Calculated properties

## Ca3SiO5 [I4/mcm]
mBJ results
remark: doubtful
electron effective mass: 2.70 electron masses

## Se2S [P1], -1.2% biaxial strain in the (001) plane
rev-vdW-DF2 results
electron effective mass: 0.31 electron masses

## Sr2CoAl2O6 [C2/m]
GGA-PBEsol results
remark: doubtful
electron effective mass: 7.15 electron masses

## SrCaBeP2 [Cmc21]
GGA-PBEsol results
electron effective mass: 0.40 electron masses

## lanthanum oxide bromide [P4/nmm], using the YOBr cell parameters
rev-vdW-DF2 results
electron effective mass: 0.68 electron masses

## C<sub>2</sub>F<sub>3</sub>N [P2<sub>1</sub>/c], at 1.5 GPa
LDA results
electron effective mass: 2.33 electron masses

## ZnAg<sub>2</sub>SiS<sub>4</sub> [I-4], (001) plane strained biaxially by -3%
GGA-PBEsol results
electron effective mass: 0.19 electron masses

## C<sub>2</sub>N<sub>2</sub>S<sub>3</sub> [Pnma]
rVV10 results
electron effective mass: 0.78 electron masses

## C<sub>8</sub>H<sub>18</sub>N<sub>2</sub>Se<sub>4</sub> [C2/m]
r2SCAN+D3(BJ) results
electron effective mass: 1.43 electron masses

## Y6IrO12 [R-3], +1.5% uniaxial strain along [0001]
r²SCAN results
remark: doubtful
electron effective mass: 2.33 electron masses

## MoNb<sub>2</sub>O<sub>8</sub> [Cmm2]
MS-PBEl results
electron effective mass: 1.57 electron masses

## Ge<sub>2</sub>BiNbO<sub>6</sub> [R3]
rev-vdW-DF2 results
electron effective mass: 3.11 electron masses

## C<sub>2</sub>I<sub>4</sub>O<sub>2</sub>Pt<sub>2</sub> [C2/c]
r2SCAN+D3(BJ) results
remark: doubtful
electron effective mass: 2.34 electron masses

## Ga<sub>3</sub>Ca<sub>3</sub>Si<sub>2</sub>SbO<sub>14</sub> [P321], (0001) plane strained biaxially by +1.5%
HSE results
electron effective mass: 0.44 electron masses

## Mg2Cd3Se3Te2 [R3m]
GGA-PBEsol results
electron effective mass: 0.08 electron masses

## ScBiO3 [Cc], +1.5% uniaxial strain along [001], other dimensions held
r²SCAN results
electron effective mass: 0.53 electron masses

## Ba2Sr2Se3Te [I4/mmm]
r²SCAN results
electron effective mass: 0.40 electron masses

## AgBSe2 [C2/c]
LDA results
electron effective mass: 0.19 electron masses

## ZnSiPSb [Cc], on the lattice of ZnSiPAs
LDA results
electron effective mass: 0.34 electron masses

## CaLiP [P63/mmc]
LDA results
electron effective mass: 0.49 electron masses

## Sn<sub>3</sub>MgO<sub>4</sub> [I4mm]
r²SCAN results
electron effective mass: 0.33 electron masses

## GaInSSe [Pmn2<sub>1</sub>], ε<sub>biax</sub> = +2% in the (001) plane, all other strains zero
r²SCAN results
electron effective mass: 0.43 electron masses

## C<sub>10</sub>H<sub>14</sub>O<sub>4</sub>Pt [P-1]
r2SCAN+rVV10 results
remark: doubtful
electron effective mass: 2.57 electron masses

## ScGeTaO<sub>6</sub> [P4<sub>2</sub>nm]
OFR2 results
electron effective mass: 1.07 electron masses